Formula, Space group, Method, Remark, Total-energy difference E − E_Pnma [meV atom⁻¹]
orthorhombic PbCsBr3, Amm2, PBE+D3, doubtful: it includes the strain energy of another functional's geometry, 7.84
cubic TiSi, F-43m, LDA, -, 1551